Nb$_{2}$LiKO$_{6}$ (R3m) ((0001)-plane biaxial strain: +0.8%) was studied in PET-OMat-S (machine-learned potential), where its strain energy equals 0.822 meV atom⁻¹ and its mean in-plane stress (negative in compression) equals 0.941 GPa.